First-principles data

3R-tungsten(IV) sulfide by DFT (LDA) (remark: doubtful: it includes the strain energy of another functional's geometry) -> E − E_2H 1.27 meV per atom